## KNaMg3O4 (Cm)
HSE06 hybrid DFT results
computed E_gap: 4.1 eV

## MgCu5 (F-43m)
r2SCAN meta-GGA results
mass density: 7.28 g/cm^3
signed distance to the hull of all other phases (positive above): 63 meV/atom
E_coh per atom: 3.53 eV atom⁻¹
DOS at the Fermi level: 0.34 per eV per atom

## barylite-1O (BaBe2Si2O7)
r2SCAN+rVV10 results
ΔE_f: -3.2 eV atom⁻¹

## (11-20) Zr5GeSb3 surface (P63/mcm)
r2SCAN meta-GGA results
electron work function: 3.9 eV

## (001) RhBi3 surface (Pnma)
RPBE results
RPBE molecular adsorption energy of O2: -0.58 eV

## V3MoO6 (Ia-3)
r2SCAN+U results
V/N: 11 Å^3/atom

## La4Cu3Sb8 (I-42m)
r2SCAN meta-GGA results
total magnetic moment per atom: 0.0 μB per atom

## wurtzite-stannite Li2CdGeS4
HSE06 hybrid DFT results
computed E_gap: 3.5 eV
lab value: band gap = 3.1 eV

## ordered GeTe0.2Se0.8 (R3m)
HSE06 hybrid DFT results
computed E_gap: 0.6 eV

## AcAlO3 (Pm-3m)
HSE06 hybrid DFT results
computed min. direct gap: 5.60 eV
mass density: 8.79 g/cm^3
signed distance to the hull of all other phases (positive above): -96 meV/atom

## (100) Ca3HgTi8F40 surface (Cm)
r2SCAN meta-GGA results
γ_surf: 0.2 J m⁻²

## RbSb2Se4 (P-1)
r2SCAN+rVV10 results
mass density: 5.12 g/cm^3
signed distance to the hull of all other phases (positive above): -15 meV/atom
E_coh per atom: 3.05 eV atom⁻¹

## Sc2TiO5 (Cmc21)
HSE06 with spin-orbit coupling where it matters, over all directions results
average electron effective mass: 2.93 m_0

## BiMg2O2(PO4) (Cmcm), (110) surface
r2SCAN meta-GGA results
γ_surf: 1.1 J m⁻²

## AgMg2InSe4 (Cm), Li_{i} defect
a hydrogen-like model (on r2SCAN+rVV10's band mass) results
remark: a hydrogen-like estimate
donor transition level below the conduction band minimum: 0.03 eV
deepest defect level measured from the nearest band edge: 0.03 eV

## Ba24Mn7AlO40 (I-4m2)
r2SCAN+U results
V/N: 17 Å^3/atom